- Ru(acac)3 adsorbed on Ru(0001) precovered with 3.1 C2H5 per nm², 1.59 nm² cell, acac: acetylacetonate: RPBE//rev-vdW-DF2 (remark: the same calculation in rev-vdW-DF2 missed its lab check on clean surfaces) adsorption energy E_ads (negative = bound) 1.98 eV, change in E_ads with respect to the pristine surface (positive = less strongly bound) 0.93 eV
- SiH3(NMe2) adsorbed on hydroxylated monoclinic ZrO2(-111), with 2.3 terminal OH, 2.3 bridging OH and 2.3 H2O per nm², coverage 0.75 per nm², intact: RPBE-D3//r2SCAN+rVV10 (remark: not checked against measurements) adsorption energy (negative if bound) -0.62 eV
- CH4 adsorbed on β-Si3N4(10-10) with 4.5 NH2 and 4.5 NH per nm², coverage 0.76 per nm², intact: r2SCAN+rVV10 (remark: not checked against measurements) adsorption energy (negative if bound) -0.20 eV
- SiH4/Rh(211) with 1.7 acac nm⁻² preadsorbed, 1.78 nm² cell, acac: acetylacetonate: r2SCAN+rVV10//rev-vdW-DF2 (remark: the same calculation in rev-vdW-DF2 missed its lab check on clean surfaces; an adsorbed state may be short-lived; only a state on top of the layer, and a chemisorbed one may have been missed; it may split as it lands; the slab's lower magnetic state isn't used) adsorption energy E_ads (negative = bound) -0.27 eV
- Ti(NMe2)4 adsorbed on GaN(0001), with NH2 on three in four of the top Ga atoms and NH3 on the rest, coverage 0.95 per nm², intact: r2SCAN+rVV10 (remark: not checked against measurements; the slab has an unscreened polarization field) adsorption energy (negative if bound) -0.72 eV
- AcOH/Nb(110) (clean surface), coverage 0.81 per nm², intact: rev-vdW-DF2 (remark: the same calculation in r2SCAN+rVV10 missed its lab check; at best metastable, as a reacted form is lower in r2SCAN+rVV10) adsorption energy (negative if bound) -2.08 eV
- SiH3Cl adsorbed on Si-terminated NbSi2(10-12) precovered with 16.3 F per nm², 1.53 nm² cell: optB88-vdW//rev-vdW-DF2 (remark: the same calculation in rev-vdW-DF2 missed its lab check on clean surfaces; the surface itself rearranges; an adsorbed state may be short-lived; it may split as it lands; the layer has a lower arrangement that the search missed; may include a further rebuilding of the surface) adsorption energy E_ads (negative = bound) -0.39 eV
- BCl3 adsorbed on fluorinated bixbyite In2O3(111), with 10.1 F per nm², coverage 0.56 per nm², intact: HSE06-D3//r2SCAN+rVV10 (remark: not checked against measurements; one of several forms of this termination; a bond of the surface opens) adsorption energy (negative if bound) -1.70 eV
- CH3Cl adsorbed on RuAl(110) exposing both Al and Ru atoms: RPBE//rev-vdW-DF2 (remark: the same calculation in rev-vdW-DF2 missed its lab check) adsorption energy E_ads (negative = bound) -0.09 eV, formation energy relative to CH4(g), HCl(g) and H2(g) 0.84 eV
- CoCp2 adsorbed on bare NiSi(010), in the setting Pnma, whose b is the shortest axis, coverage 0.89 per nm², intact: r2SCAN+rVV10 (remark: not checked against measurements; partly dissociated, with a bond stretched by over 18%; the thin slab distorts; the surface is metastable, as it has a lower form; a bond of the surface opens) adsorption energy (negative if bound) -2.27 eV
- O2 on CO-precovered Ir(111) (7.8 CO/nm²), 1.03 nm² cell: RPBE//rev-vdW-DF2 (remark: the same calculation in rev-vdW-DF2 missed its lab check on clean surfaces) adsorption energy E_ads (negative = bound) -0.27 eV, change in E_ads with respect to the pristine surface (positive = less strongly bound) 0.60 eV
- H2 adsorbed on Si-terminated Mo3Si(110) precovered with 14.8 O per nm², 1.35 nm² cell: rev-vdW-DF2 (remark: this method missed its lab check on clean surfaces; the surface itself rearranges; the layer rearranges into a lower form than its reference) adsorption energy E_ads (negative = bound) -0.07 eV
- AlEt3 adsorbed on α-cristobalite SiO2(101) with 4.9 F per nm², coverage 0.61 per nm², intact: HSE06-D3//r2SCAN+rVV10 (remark: not checked against measurements; counts from the monomer, though the vapour can be largely dimers) adsorption energy (negative if bound) -0.71 eV
- Si2H6 adsorbed on silicon-terminated IrSi(011) (lattice axes b < a < c) with a precoverage of 5.1 F per nm², 1.57 nm² cell: r2SCAN+rVV10//rev-vdW-DF2 (remark: the same calculation in rev-vdW-DF2 missed its lab check on clean surfaces; an adsorbed state may be short-lived; it may split as it lands) adsorption energy E_ads (negative = bound) -0.87 eV
- MoCl5 on pristine rutile-type TiO2(110), coverage 0.87 per nm², intact: r2SCAN+rVV10 (remark: not checked against measurements; depends on the slab's thickness; at best metastable, as a reacted form is lower in r2SCAN+rVV10) adsorption energy (negative if bound) -1.02 eV
- Mo(CO)6 on tetragonal MoSi2(112), Si-terminated, precovered with CH3 (4.8 nm⁻²), 1.65 nm² cell: optB88-vdW//rev-vdW-DF2 (remark: the same calculation in rev-vdW-DF2 missed its lab check on clean surfaces) adsorption energy E_ads (negative = bound) -0.48 eV
- acetylacetone (enol) adsorbed on hydroxylated α-Al2O3(0001), with 5.1 terminal OH and 5.1 bridging OH per nm², coverage 0.73 per nm², intact: ωB97M-V//r2SCAN+rVV10 (remark: not checked against measurements; a bond of the surface opens) adsorption energy (negative if bound) -1.48 eV
- cyclo[CHCHCHCHCHCHCHCH] adsorbed on Al/Cu-terminated η2-CuAl(001) (axes b < c < a): rev-vdW-DF2 (remark: this method missed its lab check) adsorption energy E_ads (negative = bound) -2.53 eV, ΔE_form (ref. CH4(g) and H2(g)) 8.04 eV
- atomic I on mixed-terminated (Co/Si) CoSi(100) precovered with 3.4 CO species per nm², 1.17 nm² cell: r2SCAN+rVV10//rev-vdW-DF2 (remark: the same calculation in rev-vdW-DF2 missed its lab check on clean surfaces; the slab's lower magnetic state isn't used) adsorption energy E_ads (negative = bound) -2.85 eV, change in E_ads with respect to the pristine surface (positive = less strongly bound) -0.06 eV
- SiH(NMe2)3 adsorbed on amorphous HfO2 with 6.7 F per nm², coverage 0.84 per nm², intact: HSE06-D3//r2SCAN+rVV10 (remark: not checked against measurements; one small patch, and a learned potential made the glass; the surface is metastable, as it has a lower form) adsorption energy (negative if bound) -2.06 eV
- CH3 adsorbed on Mo(110) precovered with 1.1 PhMe per nm², 1.75 nm² cell: RPBE//rev-vdW-DF2 (remark: the same calculation in rev-vdW-DF2 missed its lab check on clean surfaces) adsorption energy E_ads (negative = bound) -1.99 eV
- CH3I adsorbed on the Al-terminated NiAl(100) surface: optB88-vdW//rev-vdW-DF2 (remark: the same calculation in rev-vdW-DF2 missed its lab check) adsorption energy E_ads (negative = bound) -0.77 eV, formation energy relative to CH4(g), HI(g) and H2(g) -0.13 eV
- H2 adsorbed on (111)-oriented, Al/Sc-terminated Al3Sc after predeposition of 16.4 Al atoms per nm², 1.16 nm² cell: RPBE//rev-vdW-DF2 (remark: the same calculation in rev-vdW-DF2 missed its lab check on clean surfaces) adsorption energy E_ads (negative = bound) 0.01 eV
- SiH2(NEt2)2 adsorbed on a free monolayer of WS2, coverage 0.72 per nm², intact: rev-vdW-DF2//r2SCAN+rVV10 (remark: not checked against measurements) adsorption energy (negative if bound) -0.66 eV